Calculations on HfZrCN(11-20) in R3m (thickness t = 6.5 Å) with SevenNet-0 (machine-learned potential) yield a surface energy σ of 2.52 J/m².
With GGA-PBE, we obtain for a slab cut parallel to the (010) plane of CdHgZnTe3 (approximately 9 Å in thickness, {100}-oriented in the parent tetragonal frame, selenium in place of the outermost tellurium) an electron affinity (EA) of 4.55 eV.
Calculations on P substituting for Te (next to 3 Ge and 3 Sn) in Sn2GeSeTe2 in P3m1 (1 in 8) with GGA-PBEsol yield a substitution energy of 0.63 eV.
Calculations on ScAl2InN4 in Pmmm with r²SCAN yield an average volume per atom of 10.4 Å^3/atom.